Simulation summary

Calculations on atomic O adsorbed on bare diamond(100), with symmetric dimers (2×1) (adsorbate loading of 0.99 per nm²) with r2SCAN+rVV10 yield a shortest bond from adsorbate O to surface C of 1.43 Å.